Calculated properties

* α-cristobalite SiO2(101) with 2.4 OSiMe3 and 2.4 OH per nm², band of the bend of OH bonded to Si (mixed with the Si-O stretch of OH bonded to Si; motion of the slab's own bonds; one mode per cell) at the reacting site before the step O-H* + SiMe3(NMe2) → O-SiMe3* + HNMe2, 1.6 nm² cell: PBEsol (remark: not checked against measurements; one of several forms of this termination; less sure, as it couples to atoms that were held) out-of-plane IR intensity per cell 85 km/mol